We ran r²SCAN on FeGaGe [Fddd] and found that its rigidity modulus is 57.0 GPa, its E-modulus is 139 GPa, its Poisson's ratio σ is 0.22, its calculated density is 7.53 g cm⁻³, its bulk modulus −V(∂P/∂V) is 83.8 GPa and its universal anisotropy is 0.24.

We ran r²SCAN on Cu2CdSiSeS3 [Cm] and found that its rigidity modulus is 29.7 GPa, its E-modulus is 79.0 GPa, its Poisson's ratio σ is 0.33, its calculated density is 4.63 g cm⁻³, its bulk modulus −V(∂P/∂V) is 77.3 GPa and its universal anisotropy is 0.82.